Simulation summary

We ran rev-vdW-DF2 on the reaction SiHCl3* → SiHCl2* + Cl* on Si-terminated CoSi2(111) precovered with 16.1 Si per nm² (1.12 nm² cell) (remark: not checked against measurements) and found that its energy of reaction with all species adsorbed separately is -0.84 eV.